The complex formed by a Ga atom occupying a Zr lattice site and a Nb atom occupying a Zr lattice site in baddeleyite (zirconium(IV) oxide) (charge 0, atom: Nb with 7 O at 1.93 to 2.33 Å, part of the defect) was studied in HSE06 ΔSCF on r2SCAN geometries (remark: such values missed their lab check, which had only other elements), where its Nb 3d core-level binding energy shift relative to substitutional Nb on the Zr site in charge state +1 equals -0.41 eV.